Computed values

AM05+U+SOC gives rhombohedral CdSnSeTe (R-3m) (on the lattice of PbSnSeTe) a calculated E_gap of 0.00 eV.
DFT (r2SCAN) gives cubic Rh3Ir (Pm-3m) (+3% uniaxial strain along [001], other dimensions held) a calculated E_gap of 0.00 eV.
PBEsol+DMFT gives hexagonal Ta2NbN3 (P63/mmc) a calculated E_gap of 0.00 eV.
DFT (r2SCAN) gives trigonal ordered In0.25Al0.75N (P3m1) a calculated E_gap of 1.83 eV.
HSEsol predicts that hexagonal TiB2 (+2.4% biaxial strain in the (10-10) plane, other dimensions held) has a calculated E_gap of 0.00 eV. Measurements on unstrained TiB2 (P6/mmm) find a band gap of 0 eV (a metal, no gap).
PBEsol+D3(BJ) predicts that rhombohedral MgHg6Te7 (R3m) (+1.6% uniaxial strain along [0001], other dimensions held) has a calculated E_gap of 0.00 eV.
HISS gives tetragonal LaYH4 (P4/mmm) (1 + 1 superlattice) a calculated E_gap of 0.00 eV.
rVV10 gives orthorhombic CoTeI (Pmmn) (+0.8% uniaxial strain along [100]) a calculated E_gap of 0.00 eV.
hybrid DFT (HSE06) gives monoclinic WAlO4 (C2/m) (+2% biaxial strain in the (001) plane, other dimensions held) a calculated E_gap of 2.25 eV.
DSH+SOC gives triclinic Mg4Cd2Te3S3 (P1) a calculated E_gap of 2.93 eV.
r2SCAN+SOC gives rhombohedral Ta2MoN3 (R32) (+2% uniaxial strain along [0001]) a calculated E_gap of 0.00 eV.
DFT (r2SCAN) gives rhombohedral Ir4Ni (R-3m) (-2% biaxial strain in the (0001) plane) a calculated E_gap of 0.00 eV.
HSE12s predicts that RuCuAl2 (Fm-3m) has a calculated E_gap of 0.00 eV.
HSEsol predicts that orthorhombic TiRu (Cmmm) has a calculated E_gap of 0.00 eV. In experiments on TiRu (B2, Pm-3m), the band gap is 0 eV (a metal, no gap).
DFT (r2SCAN) predicts that trigonal ZrMn2O6 (P-31m) (remark: not the ground state) has a calculated E_gap of 2.16 eV.
SCAN predicts that cubic ZrTe2 (Fd-3m) (on the lattice of TiTe2) has a calculated E_gap of 0.00 eV.